First-principles data

Formula & Space group & System & Method & Result \\
\hline
WCo3B2 & P6/mmm & - & r²SCAN & incompressibility 325 GPa \\
Mn2CoGe2 & Amm2 & - & r²SCAN & V/N 14.4 A^3/atom \\
BaHgZnSb2 & Pnma & - & r²SCAN & V/N 30.4 A^3/atom \\
MnICl & P-3m1 & - & r2SCAN+U & density ρ 4.01 g/cm3; E_hull (compound itself excluded from the hull) 44 meV/atom \\
NaVMo2O8 & P2 & - & r2SCAN+U & magnetization M 0.00 Bohr magnetons per atom \\
U3Ir4Ge4 & P-4m2 & - & r²SCAN & magnetization M 0.19 Bohr magnetons per atom \\
Rb2SiF6 & Fm-3m & - & r2SCAN+rVV10, Reuss's bound at 300 K & bulk modulus (Reuss bound) at 300 K calculated with r²SCAN 20.4 GPa \\
CsSbF6 & R-3m & - & PBE0 & theoretical Eg^dir 8.76 eV; density ρ 3.66 g/cm3; E_hull (compound itself excluded from the hull) 18 meV/atom \\
Ti3Ta6C7Br2 & P3m1 & no spin & r2SCAN+rVV10 & V/N 12.9 A^3/atom \\
SrLa2Se4 & I-42d & - & r²SCAN & density ρ 5.87 g/cm3; E_hull (compound itself excluded from the hull) -6 meV/atom; cohesive energy of the solid 5.19 eV atom⁻¹ \\
Cu(NO3)2 & C2/c & - & constrained RPA (on PBEsol's bands without spin) & cRPA Hubbard U for the frontier d bands 3.9 eV; U_cRPA/W for the frontier d states 2.94; energy needed to transfer an electron from one ion to another, normalized by its orbitals' broadening from hopping 3.13 \\
ScSeBr & P3m1 & - & HSE06, on r2SCAN+rVV10's cells & ΔEg (HSE06) at 1% in-plane tensile strain 18 meV \\
Ca2CuZn2P3 & P6_3/mmc & - & HSE06 & formation energy from the elements -0.87 eV atom⁻¹ \\
Zr2CoSi2 & C2/m & - & r²SCAN & V/N 16.0 A^3/atom \\
CrTiO3 & Cmmm & - & r2SCAN+U & theoretical Eg^dir 0.81 eV \\
WNi3 & P6_3/mmc & - & r²SCAN & formation energy from the elements 0.01 eV atom⁻¹ \\